DFT results

Within r²SCAN, iron thiogallate (I-42m) (for T = 300 K) is found to have a κ_lat of 16 W m-1 K-1, a lattice thermal conductivity κ_l in the absence of isotopic disorder of 17 W m-1 K-1, a lattice thermal conductivity at a grain size of 100 nm of 7.2 W m-1 K-1, a lattice thermal diffusivity of 9.3 mm²/s, an isochoric heat capacity Cv of 1.76 MJ/(m³ K) and a heat-capacity-weighted mean anharmonic linewidth relative to frequency (%) of 0.69.